Calculated properties

* hydroxyl-covered monoclinic HfO2(-111) with OH densities of 2.3 nm⁻² (terminal) and 2.3 nm⁻² (bridging), intact adsorbed TiCl4, at a coverage of 0.76/nm²: r2SCAN on r2SCAN+rVV10 geometries (remark: a bond of the surface opens) ΔVL on adsorption with respect to the adsorbate-free substrate 0.46 eV
* amorphous SiO2 with 4.1 OH per nm², adsorbed product of the step O-SiMe2(NMe2)* + H2O → O-SiMe2(OH)* + HNMe2 (earlier: SiMe2(NMe2)2 binds at O-H and loses NMe2 as HNMe2), coverage 0.69 per nm²: r2SCAN on r2SCAN+rVV10 geometries (remark: one small patch, and a learned potential made the glass; the surface is metastable, as it has a lower form; the product may have lower forms) ΔVL on adsorption with respect to the adsorbate-free substrate 0.03 eV
* bare anatase TiO2(101), intact adsorbed HCOOH, coverage 0.86 per nm²: r2SCAN on r2SCAN+rVV10 geometries ΔVL on adsorption with respect to the adsorbate-free substrate -0.45 eV
* hydroxylated α-Al2O3(0001) surface with 15.3 bridging OH groups per nm², intact adsorbed AlCl3, at a coverage of 0.73/nm²: r2SCAN on r2SCAN+rVV10 geometries ΔVL on adsorption with respect to the adsorbate-free substrate 1.22 eV